Calculated properties

PtS (P42/mmc), +0.5% uniaxial strain along [001] | GFN1-xTB (tight binding) (remark: doubtful: it relaxed to a cell whose proportions differ from the given one's by over 8%) | energy relative to the unstrained cell 0.128 meV/atom | uniaxial stress, positive in tension 0.428 GPa
SeZn, ε_[001] = -1.6%, uniaxial | RPBE+D3 | energy relative to the unstrained cell 0.752 meV/atom | uniaxial stress, positive in tension -0.630 GPa